Cu1 Fe1 Si1 (Cmcm, #63)
functional: HSEsol
D(E) averaged from about 0.4 eV below to about 0.4 eV above EF: 0.245 states/eV per atom
maximum site-projected spin moment: 2.633 μB

W2V2STe7 (P3m1)
functional: LAK
magnetization M: 0.16 μB per atom

Mo1 Si2 Zr2 (P4/mbm, #127), [110], [001] shear strain component = +3.6%
functional: DFT (PBEsol)
reflectance (589 nm): 54.93 %
index of refraction at 589 nm: 3.777
imaginary refractive index (589 nm): 3.271
index of refraction at 193 nm: 2.318
imaginary refractive index (193 nm): 2.494

Ag3 In4 Ni5 (P3m1, #156), under uniaxial strain of +4.5% in the [112̄0] direction
functional: DFT (r2SCAN)
atomic volume: 15.6 Å³ per atom

Pd8 Sn3 (C2/m, #12)
functional: SevenNet-0 (machine-learned potential)
remark: doubtful: it relaxed to a cell whose proportions differ from the given one's by over 8%; without LO-TO splitting
highest optical phonon frequency at Γ: 161 cm⁻¹

FeBi2PbO6 (R3), R3 order with 29% unlike pairs
functional: optPBE-vdW
remark: doubtful: it includes the strain energy of another functional's geometry
E − E(R3 order, 100% unlike pairs): -5.823 meV per atom

Ge2 Ni3 Ti1 (P6₃/mmc, #194), under uniaxial strain of -1.6% in the [0001] direction
functional: DFT (LDA)
D(E) averaged from about 0.4 eV below to about 0.4 eV above EF: 0.700 states/eV per atom

Cr1 N2 Ta2 W1 (P2₁/m, #11)
functional: DFT (r2SCAN)
avg. 1NN shell distance (Cr site): 2.098 Å

Co1 Ni4 Pt3 (Imm2, #44), biaxial ε∥ = -1%, (100) plane
functional: hybrid DFT (HSE06)
remark: doubtful: the cells may be in different spin or electronic states, so their differences needn't come from the stated change
magnetization M: 0.85 μB per atom

As2 Au1 Sr1 Zn1 (I4̄m2, #119)
functional: DFT (PBEsol)
D(E) averaged from about 0.2 eV below to about 0.2 eV above EF: 0.322 states/eV per atom

wurtzite ZnTe (P6₃mc, #186), under uniaxial strain of -2% in the [112̄0] direction
functional: DFT (r2SCAN)
effective mass of electrons: 0.12 m₀
expt.: unstrained ZnTe (cubic, F-43m): electron mass = 0.122 m_e

Mo7 Ni1 (Im3̄m, #229), with the lattice vectors of Ta₇Ni
functional: DFT (PBEsol)
computed Eg: 0.00 eV